Simulation summary

## amorphous gallium zinc oxide with an atomic Ga:Zn ratio of 1:5, Zn atom (bonded to 4 O; 3.35 Å from the defect) at interstitial H (charge -1; as a hydroxyl; nearest metals Zn at 2.2 Å, Zn at 2.4 Å, Zn at 2.4 Å, Zn at 2.4 Å and Zn at 2.8 Å)
r2SCAN meta-GGA results
remark: not checked against measurements; a learned potential made the glass; it may ionize in a larger cell; metals trap two of the electrons, and in HSE06 such forms are almost never as stable as charge +1; includes a lasting rearrangement of the glass; without the cell's charged background, about 0.2 eV higher per unit of positive charge; with the core hole its sign may differ
Zn 1s BE shift (initial state only) vs. mean Zn BE of the defect-free film: -0.18 eV
initial-state chemical shift of the Zn 1s XPS binding energy from the same atom's defect-free value: 0.18 eV